DFT results

We ran transition-state theory on RPBE//r2SCAN+rVV10 on the reaction O-Si(OEt)3* + NH2 → O-Si(OEt)2(OCHMe)* + NH3 (hydrogen abstraction by a radical; following O-H* + Si(OEt)4 → O-Si(OEt)3* + EtOH; the grafted Si is bonded to one O of the surface) on (101) face of α-cristobalite (SiO2) bearing 4.9 single silanols (≡Si–OH) per square nanometre (1.63 nm² cell) (remark: not checked against measurements; depends by tenths of an eV on whether the radical is hydrogen-bonded; depends on whether the radical takes a hydrogen bond) and found that its log10(r/s⁻¹) per free site from the gas at 1 Torr and 100 °C is 3.5, its log10(r/s⁻¹) per free site from the gas at 1 Torr and 200 °C is 3.4, its log10(r/s⁻¹) per free site from the gas at 1 Torr and 300 °C is 3.4, its log10(r/s⁻¹) per free site from the gas at 1 Torr and 400 °C is 3.4, its common logarithm of the rate coefficient in s⁻¹ for reaction from the adsorbed state at T = 100 °C is 9.9 and its common logarithm of the rate coefficient in s⁻¹ for reaction from the adsorbed state at T = 200 °C is 10.0.